DFT results

| crystal | space group | system | method | result |
|---|---|---|---|---|
| InGa<sub>3</sub>PSb<sub>3</sub> | P3m1 | - | r²SCAN | volume 28.2 Å³/atom |
| CdMg<sub>2</sub>Zn<sub>2</sub>STe<sub>4</sub> | Cm | - | PBEsol | hole mass (harmonic mean over directions) 0.469 m_e; shear modulus (Hill average) 16.81 GPa; Young's modulus (Hill average) 44.87 GPa; highest zone-centre vibration of the computed cell 333.6 cm⁻¹; energy of mixing from CdZn4STe4 and CdMg4STe4 in the Imm2 structure 9.870 meV/atom; Poisson's ratio (Hill average) 0.335 |
| SrIn<sub>4</sub>Bi<sub>2</sub> | C2/m | on the lattice of BaIn4Bi2 | PBEsol | mean distance to the nearest neighbour 3.275 Å; mean distance from the Sr site to its 12 nearest neighbours 3.576 Å |
| LuTaN<sub>2</sub>O | Ima2 | - | HSE06 | calculated band gap 1.96 eV |
| Hf2SiS6 | P-31m | - | r2SCAN+D3(BJ) | density 5.000 g/cm³; mean distance to the nearest neighbour 2.378 Å; lattice constant a 6.130 Å; lattice constant c 5.892 Å; mean distance from Si to its 6 nearest neighbours 2.335 Å; mean distance from Hf to its 6 nearest neighbours 2.530 Å |
| KAg2YCl6 | R-3 | on the lattice of KAg2BiCl6 | HSE06+BSE | binding energy of the lowest direct exciton 1.329 eV; energy of the lowest bright exciton 3.570 eV; refractive index at 589 nm with excitons 1.823 |
| CaNi<sub>2</sub>Al | R-3m | - | PBEsol | resistivity times mean free path, ρλ (mean over directions) 10.25 10⁻¹⁶ Ω m²; resistivity times mean free path, ρλ (in the basal plane) 7.788 10⁻¹⁶ Ω m²; resistivity times mean free path, ρλ (along c) 27.85 10⁻¹⁶ Ω m²; Poisson's ratio (Hill average) 0.283; longitudinal speed of sound in a polycrystal 5.222 km/s; transverse speed of sound in a polycrystal 2.870 km/s |
| HfZrCrMo<sub>3</sub> | R3m | - | AM05 | calculated band gap 0.00 eV |